Simulation summary

rhombohedral ScNaF4 (space group No. 166) by SevenNet-0 (machine-learned potential) → modulus of rigidity (Hill average) 28.01 GPa, E_Hill 72.85 GPa, C11 114.1 GPa, C12 60.36 GPa, C13 33.87 GPa, C33 80.69 GPa
monoclinic TaNbO5 (space group No. 10) by LAK → directionally averaged hole effective mass (harmonic mean) 1.743 m_e
trigonal ordered ZnS0.625Se0.375 (space group No. 156), +2% biaxial strain parallel to (0001) by PET-MAD-S 1.6 (machine-learned potential) → strain-induced change in total energy 7.107 meV atom⁻¹, average in-plane normal stress (+ tensile, − compressive) 2.677 GPa
tetragonal MgCu2S2 (space group No. 115) by PET-OMAD-S (machine-learned potential) → heat of formation -0.59 eV/atom